[DFT (PBEsol)] wurtz-stannite Cu2HgS4Si, Be substituting for Si, 1 of 4 replaced: substitution energy = 0.44 eV
[hybrid DFT (HSE06)] K2Te3 (potassium tritelluride) (space group Pnma), Na substituting for K, 1 of 24 replaced: substitution energy = 0.49 eV
[OFR2] YNb2Al4 (space group I4/mmm), W substituting for Nb, 1 in 8 (remark: doubtful: it includes the strain energy of another functional's geometry): substitution energy = 0.42 eV
[DFT (r2SCAN)] GeHf2 (space group I4/mcm), Ti substituting for Hf, 1 of 16 replaced: substitution energy = 0.30 eV
[SCAN] Al6TiW (space group C2/m), Hf substituting for Ti, 1 of 6 replaced (remark: doubtful: it includes the strain energy of another functional's geometry): substitution energy = 0.26 eV
[SevenNet-l3i5 (machine-learned potential)] GaNb6Ti (space group Amm2), Hf substituting for Ti, 1 of 4 replaced: substitution energy = 0.10 eV
[DFT (PBEsol)] CCrNNb (space group P4/mmm), O substituting for N, 1 of 8 replaced: substitution energy = -1.78 eV
[DFT (PBEsol)] Mo2Se2Te4W (space group P-6m2), Sb substituting for W, 1 of 4 replaced (remark: doubtful: it includes the strain energy of another functional's geometry): substitution energy = 2.73 eV
[r2SCAN+rVV10] Cl6FeFr2Na (space group Fm-3m), Ti substituting for Fe, 1 of 4 replaced (remark: doubtful: it includes the strain energy of another functional's geometry): substitution energy = -3.49 eV
[PET-MAD-S 1.6 (machine-learned potential)] GaMoTa2 (space group P4/mmm), Sn substituting for Ga, 1 of 8 replaced: substitution energy = 1.05 eV
[hybrid DFT (HSE06)] LaCu2GeSi (space group I4mm), As substituting for Si, 1 in 5: substitution energy = -0.60 eV
[hybrid DFT (HSE06)] Rh3ScSi7 (space group R-3c), In substituting for Si (9-fold site), 1 of 28 replaced: substitution energy = 1.10 eV
[DFT (LDA)] Co2Ti5 (space group P-1), Ta substituting for Ti (12-fold site), 1 of 20 replaced (remark: doubtful: it includes the strain energy of another functional's geometry): substitution energy = 0.57 eV
[r2SCAN+SOC] In2RuY6 (space group P31m), Sn substituting for In, 1 of 6 replaced (remark: doubtful: it includes the strain energy of another functional's geometry): substitution energy = -0.91 eV
[vdW-DF2] NbSe6Te2W3 (space group P3m1), Bi substituting for Te (site 1 of 2), 1 of 6 replaced (remark: doubtful: it includes the strain energy of another functional's geometry): substitution energy = 1.48 eV
[TM] HfSeTe (space group Cm), I substituting for Te (site 4 of 5), 1 of 10 replaced (remark: doubtful: it includes the strain energy of another functional's geometry): substitution energy = -0.38 eV